Within r²SCAN+rVV10, wurtzite MgTe (P6₃mc) is found to have a shear modulus of elasticity of 13 GPa and a modulus of elasticity of 34 GPa.

Within r2SCAN, monoclinic Y₆CrGe (P2₁/m) is found to have a net magnetization of 0.00 Bohr magnetons per atom.

hexagonal TiCrAs (P-62m) was studied in PBEsol with the coupling to phonons, where its Sommerfeld coefficient equals 5.03 mJ/(mol K²).

Within HSE06 fit to orders, rhombohedral Mg₄VO₅ (R-3m) (transition: Néel) is found to have a Weiss temperature θ from exchange constants fitted to HSE06 spin-configuration energies of -1860 K.

Within r²SCAN+rVV10, triclinic CoGeMoSe₆ (P1) is found to have a ΔHf of -0.41 eV/atom.

Cu2Zn3S4 (C2) was studied in r²SCAN+rVV10, where its calculated bandgap equals 0.95 eV.

Within r2SCAN, Ir3Te (P4/nmm) is found to have a bulk modulus B of 59 GPa.

orthorhombic Y₂GaP₃ (Imm2) was studied in r²SCAN+rVV10, where its net magnetization equals 0.00 Bohr magnetons per atom.